Calculated properties

Crystal & Symmetry & Method & Result \\
\hline
Ti2CoNi & #123 & r²SCAN & plasma energy ħω_p 4.23 eV; r.m.s. Fermi speed 3.25 ×10⁵ m/s; bulk resistivity × electron mean free path 9.48 ×10⁻¹⁶ Ω m²; ħω_p,min 2.45 eV; highest plasma frequency ω_p in any direction 4.89 eV; ρλ product along the best axis 7.14 ×10⁻¹⁶ Ω m² \\
Ba6AsSe3S2 & C2/m & r²SCAN+rVV10 & K_0 41 GPa \\